Q: What does rev-vdW-DF2 give for Mo(CO)6(ads) on Mo5Si3(110) with Si termination?
A: The Mo-C bond length within the adsorbate is 2.06 Å and the C-O bond length within the adsorbate is 1.15 Å.

Q: What does r2SCAN on HSE06 geometries give for substitutional Co in C (space group Fd-3m) (charge -2, spin 3/2, about Td symmetry, nucleus: C with 4 C at 1.52 to 1.54 Å, 5.06 Å from the atom with the most spin, mean of 12 alike)?
A: The net spin on the atom (in its Voronoi cell) is 0.004 electrons.